Formula, Case, Functional, Remark, Base-10 logarithm of the limiting high-pressure rate constant k_∞ in cm³ molecule⁻¹ s⁻¹ at 100 °C, Base-10 logarithm of the limiting high-pressure rate constant k_∞ in cm³ molecule⁻¹ s⁻¹ at 200 °C, Base-10 logarithm of the limiting high-pressure rate constant k_∞ in cm³ molecule⁻¹ s⁻¹ at 300 °C, Base-10 logarithm of the limiting high-pressure rate constant k_∞ in cm³ molecule⁻¹ s⁻¹ at 400 °C
gas-phase reaction HfCp2Cl2 + cyclo[OSiH2OSiH2] → Hf(OSiH2OSiH2Cl)Cp2Cl, second reactant: a molecular model of a siloxane ring of two Si; surface modeled: silica, transition-state theory with Eckart tunneling on r2SCAN-D4//ωB97X-D3(BJ), "not checked against measurements; overstated, as the saddle lies below the reactants", -13.7, -14.1, -14.4, -14.5
the gas-phase ligand exchange TaCl5 + SiH2Cl2 → TaHCl4 + SiHCl3, -, transition-state theory with Eckart tunneling on PBE0-D3(BJ)//ωB97X-D3(BJ), not checked against measurements, -23.6, -21.8, -20.6, -19.7
RhCl3 + N2H4 → Rh(NH2NH)Cl2 + HCl (gas-phase protonolysis), -, transition-state theory with Eckart tunneling on CCSD(T)//ωB97X-D3(BJ), "the same calculation in ωB97M-V missed its lab check on rates; in ωB97M-V at 300 °C it's limited by collisions, so only an upper bound; a ground state's spin is unsure; overstated, as the saddle lies below the reactants; its basis overbinds saddles with such heavy atoms, so the barrier is probably too low", -9.4, -9.3, -9.3, -9.2
TaF5 + HCOOH → Ta(HCOO)F4 + HF (gas-phase protonolysis), -, transition-state theory with Eckart tunneling on ωB97M-V//ωB97X-D3(BJ), "this method missed its lab check on rates; overstated, as the saddle lies below the reactants", -13.5, -13.8, -13.9, -13.9